Compound; Space group; System; Theory; Remark; Result
AgBa₂Sn₄Zn₃; P4̄m2; neutral native Ba interstitial (Baᵢ), 30-site supercell, all Δμ = 0 relative to the elemental phases; r2SCAN+SOC; -; ΔEf 3.41 eV
LiAgMn2TiSe6; P312; -; MS1; -; total magnetic moment per atom 0.73 Bohr magnetons per atom
Pt₄Si₄TiZr₂; Immm; -; DFT (PBEsol); -; volume per atom 15.8 A^3/atom
Co2PtNiAl4; R-3m; neutral Co-on-Ni antisite, 32-atom cell, from the pure elements; HSE06 hybrid DFT; doubtful: it includes the strain energy of another functional's geometry; ΔEf 0.72 eV
Ni₂SiY₂; C2/m; -; DFT (PBEsol); -; density of states within about 0.4 eV of the Fermi energy 0.704 states/eV per atom
M'-GdO₄Ta; -; -; DFT (PBEsol); -; largest atomic spin magnetic moment 6.784 Bohr magnetons
Al₂Mg₂N₄Sr; Cm; -; v2-sregTM; -; "lowest photon energy hν with α ≥ 10 μm⁻¹ 3.551 eV; 589 nm reflectivity 17.11 %; n(589 nm) 2.411; absorption index k at 589 nm 0.000; n(193 nm) 2.205; absorption index k at 193 nm 1.243"
Cd₄HgS₄Se; Imm2; -; HSE06 hybrid DFT; -; "lattice constant a 4.207 angstrom; b 4.207 angstrom; c-axis length 29.67 angstrom; crystallographic density Dx 5.424 g cm⁻³; mean nearest-neighbour (NN) spacing 2.564 angstrom; minimum nearest-neighbour distance 2.552 angstrom"
SrPdTe; P-6m2; (11-20) surface, 4.6 Å film; r2SCAN meta-GGA; -; EA 2.66 eV
spinel Cu₂GeO₄; -; Si substitutional on Ge (SiGe), 1-in-4 replacement; PBEsol+SOC; -; "net spin magnetisation per cell 0.000 Bohr magnetons; largest atomic spin magnetic moment 0.554 Bohr magnetons; maximum magnitude of the site-projected orbital moment 0.033 Bohr magnetons"
Co₇V₃(100) surface; C2/m; 12.4 Å thick film; DFT (PBEsol); doubtful; "density of states within about 0.2 eV of the Fermi energy 0.834 states/eV per atom; spin polarization around the Fermi energy -15.76 %; largest atomic spin magnetic moment 1.003 Bohr magnetons"
BaCrS₂(100) surface; P4/nmm; 11.4 Å thick film; HSE06 hybrid DFT; doubtful; computed Eg 0.91 eV
Au7Al3; P63mc; neutral Au vacancy (7-fold site), 40-atom cell, Al-rich; HSE06 hybrid DFT; doubtful: it includes the strain energy of another functional's geometry; ΔEf 0.46 eV
SSe₃TeZn₅; R3m; -; GAM; -; computed Eg 0.58 eV
AlGe9Si2; P1; close pair; HSE06 hybrid DFT; doubtful: it includes the strain energy of another functional's geometry; E_int of the pair (< 0 for attraction) 0.164 eV
Ag₃AuCu; C2/c; -; MACE-MPA-0 (machine-learned potential); doubtful: the cell and its end members may not have kept one structure; ΔH_mix relative to Au₂Ag₃ (Immm) and Cu₂Ag₃ (Immm) -1.528 meV atom⁻¹
SnTi₂V(110) surface; P4/mmm; 7.0 Å thick film; HSE03; -; computed Eg 0.00 eV
PtS₆V₂; -; W substitutional on vanadium (W_V) in a sheet, 1-in-6 replacement; r2SCAN meta-GGA; -; "lattice constant a 3.115 angstrom; b 17.82 angstrom; distance between the outermost atomic planes 3.530 angstrom; ⟨d⟩ from the doped site to its 7 NNs 2.436 angstrom; per-atom area change ΔA/A0 0.814 %"
AsHSr; R3m; neutral O interstitial (Oᵢ), 48-site supercell, all Δμ = 0 relative to the elemental phases; r2SCAN meta-GGA; -; ΔEf -2.24 eV
Fr₂Te₃(110) surface; Cmc2₁; 6.9 Å thick film; HSE06 hybrid DFT; -; VBM depth below vacuum 4.37 eV
Hf₅Se₉Te; P3m1; Br substitutional on Se (BrSe) (site 1 of 9), 1-in-27 replacement; rVV10; -; substitutional energy -0.27 eV
Bi2OS2; C2/m; sheet, 2 layers; HISS+SOC; -; EA 3.90 eV
AcZn2VN4; I-42m; (100) surface, 8.0 Å film; BEEF-vdW; -; VBM depth below vacuum 5.30 eV
Br₆CoMg₂; P3̄1m; nanosheet, 2-layer; r2SCAN+rVV10; -; average electron effective mass 3.12 m0
Ag₂CuSnTe₄(100) surface; I4̄2m; 12.2 Å thick film; DFT-LDA; doubtful: it includes the strain energy of another functional's geometry; surface energy per unit area 0.59 J/m^2
AuInSn; Cm; Pb substitutional on In (PbIn) (site 2 of 4), 1-in-12 replacement; r2SCAN meta-GGA; -; substitutional energy 0.47 eV
AlB2; P6/mmm; Mn substituting for Al, 1 in 24; MACE-MPA-0 (machine-learned potential); -; substitutional energy -0.57 eV
YAlO3; Pnma; -; mBEEF; -; "computed largest gap near EF 6.458 eV; computed E_LUMO − E_HOMO 6.458 eV"
InRhU(101̄0) surface; P6̄2m; 12.3 Å thick film; DFT (PBEsol); -; total magnetic moment per atom 0.72 Bohr magnetons per atom
Sc₆SiSn₂(101̄0) surface; P6̄2m; 19.9 Å thick film; SOGGA; -; workfunction 3.60 eV
Mg2Ir3Sb; -; (10-10) film, about 8 Å thick (on the ordered crystal's own axes); DFT (PBEsol); -; computed Eg 0.00 eV
AuBa₂IO₂(112̄0) surface; R3̄m; 6.5 Å thick film; revTPSS; -; VBM depth below vacuum 3.73 eV